Calculations on Mg$_{3}$BeS$_{2}$Se$_{2}$ [R3m] (-0.75% biaxial strain in the (10-10) plane) with r2SCAN yield a cell volume per atom of 22.0 A^3/atom.

With HSE06, we obtain for ZrNa$_{2}$SeO$_{6}$ [R$\bar{3}$] a cell volume per atom of 11.0 A^3/atom.

With PBEsol, we obtain for Sn$_{2}$Cd$_{2}$MgSe$_{5}$ [R$\bar{3}$m] a calculated E$_{gap}$ of 0.00 eV.

Calculations on Ti2CoVSi2 [R3m] with PBEsol+SOC yield a N(E) within ~0.2 eV of E$_{F}$ of 0.570 states/eV per atom, a largest local magnetic moment (spin contribution) of 1.203 μ_B and a largest absolute orbital contribution to an atom's magnetic moment of 0.010 μ_B.